First-principles data

SOGGA run on InAl4BAs6 [P3m1, no. 156], Ge_As center (site 4 of 6), 1 in 24 (remark: doubtful: it includes the strain energy of another functional's geometry) finished: substitutional energy = 1.2 eV
SevenNet-l3i5 (machine-learned potential) run on Lu2MnSe4 [I41/amd, no. 141], Ca_Lu center, 1 in 8 finished: substitutional energy = 1.1 eV
HSE06 run on Nb, Cr_Nb center, 1 in 32 finished: substitutional energy = 1.4 eV
PBEsol run on TiCu6GeSe8 [I-4m2, no. 119], I_Se center (next to 3 Cu and 1 Ti), 1 in 16 finished: substitutional energy = -0.5 eV
PBEsol run on Ca4IrO6 [R-3c, no. 167], Sr_Ca center (8-fold site), 1 in 16 finished: substitutional energy = 0.2 eV
r²SCAN+D3(BJ)-ATM run on K2BC3N3 [Fdd2, no. 43], Ge_N center (5-fold site), 1 in 12 finished: substitutional energy = 3.9 eV
PET-OMat-S (machine-learned potential) run on GdIr2Si2 [I4/mmm, no. 139], Ga_Si center, 1 in 10 (remark: not the ground state) finished: substitutional energy = 0.8 eV
r²SCAN+SOC run on BaSr4Zn [P4/mmm, no. 123], Al_Zn center, 1 in 4 (remark: doubtful: it includes the strain energy of another functional's geometry) finished: substitutional energy = 0.0 eV
rMS-RPBEl run on Pt3Au2 [P-3m1, no. 164], Cd_Au center, 1 in 14 (remark: doubtful: it includes the strain energy of another functional's geometry) finished: substitutional energy = -0.9 eV
r2SCAN run on Hf2PdNiSi4 [Pm], Sb substituting for Si (site 4 of 4), 1 in 16 finished: substitutional energy = 0.5 eV
PET-OMat-S (machine-learned potential) run on ordered Zr0.5Ti0.5Se2 [P2/m, no. 10], Rh_Zr center, 1 in 4 (remark: doubtful: it includes the strain energy of another functional's geometry) finished: substitutional energy = 3.0 eV
PBEsol run on Ta4ZnC2P [P-6m2], Si substituting for C, 1 in 8 finished: substitutional energy = 3.2 eV